First-principles data

[r2SCAN+D3(BJ)+SOC] CdZnSeTe [P3m1], -4.5% biaxial strain in the (0001) plane, other dimensions held: calculated min. direct gap = 0.370 eV
[r2SCAN+D3(BJ)-ATM] La2OSe2 [Ibam]: calculated min. direct gap = 1.417 eV